Task: estimate the r²SCAN with HSE06's shift result for amorphous zinc tin gallium oxide (Sn/(Zn+Sn+Ga) = 0.2, Ga/(Zn+Sn+Ga) = 0.06) (remark: a learned potential made the glass).
Answer: index of refraction (n) for 633 nm light 2.061

Q: What does r²SCAN with HSE06's shift give for a-Si<sub>0.57</sub>C<sub>0.43</sub>:H (7 at.% H, ρ = 2.543 g/cm³) (remark: a learned potential made the glass; this method failed a lab check: refractive index)?
A: The index of refraction (n) for 633 nm light is 3.062.

Q: What does r²SCAN with HSE06's shift give for amorphous Sn42In27Zn25Ga6 oxide (remark: a learned potential made the glass)?
A: The index of refraction (n) for 633 nm light is 2.079.

Q: What does r²SCAN with HSE06's shift give for amorphous indium tin silicon oxide (Sn/(In+Sn+Si) = 0.31, Si/(In+Sn+Si) = 0.22) (remark: a learned potential made the glass)?
A: The index of refraction (n) for 633 nm light is 1.937.